Simulation summary

compound; symmetry; functional; volume [Å³/atom]
tetragonal Mn₃GeN; I4/mcm, tetragonal; r2SCAN meta-GGA; 13
triclinic C₁₅H₉NO₆; P1̄, triclinic; r²SCAN+rVV10; 9